MgTiSeCl<sub>3</sub> (P-3m1) was studied in r2SCAN+U+rVV10, where its calculated E<sub>g</sub> (direct) equals 0.22 eV.